Computed values

When rhombohedral Ba2CoB2O6 in R-3m, rhombohedral is calculated with SOGGA, the enthalpy of formation is -2.36 eV/atom.
We ran GGA-PBEsol on Fe3CoPt2 in P2/m and found that its electronic DOS in a window of about ±0.2 eV centered on the Fermi energy is 0.636 states/eV per atom, its electron spin polarization in an energy window around EF is -37.70 % and its maximum site-projected spin moment is 2.780 μB.